Computed values

Within r2SCAN+rVV10, CsRbK2OCl2 [I4mm, no. 107] is found to have a field gradient Vzz (O) of 0.31 ×10²¹ V/m², a field gradient's asymmetry (O) of 0.00, a quadrupole coupling size (O) of 0.190 MHz and a highest NQR line (O) of 0.057 MHz.